Calculated properties

Crystal & Space group & Theory & Remark & Result \\
\hline
In2GeBr2I2 & C2/m & r2SCAN meta-GGA & doubtful: it relaxed to a cell whose proportions differ from the given one's by over 8% & hole conductivity effective mass (directional harmonic mean) 0.656 m₀; Voigt–Reuss–Hill shear modulus 5.63 GPa; E_Hill 15.27 GPa; VRH Poisson's ratio 0.356; polycrystalline longitudinal sound velocity 2.284 km s⁻¹ \\
TeSe3O8 & C2 & r2SCAN meta-GGA & - & hole conductivity effective mass (directional harmonic mean) 2.458 m₀; maximum phonon frequency at Γ (simulation cell) 872.9 1/cm \\